formula	case	theory	result
substitutional S on a top-layer Si site of the Si/Ti-terminated C54 TiSi2(131) surface	lattice constants ordered a < b < c	rev-vdW-DF2	z(S) − z(top atoms of clean surface) 0.16 Å; S offset from the lattice site 0.24 Å; nearest-neighbor S–Ti distance 2.42 Å; nearest-neighbor S–Si distance 2.67 Å; QTAIM charge of S -1.05 e; max. host atom displacement 0.24 Å
atomic S on the Cu(100) surface	1.7 S atoms/nm², most stable site	rev-vdW-DF2	z(S) − z(top atoms of clean surface) 1.42 Å; nearest-neighbor S–Cu distance 2.28 Å; QTAIM charge of S -0.59 e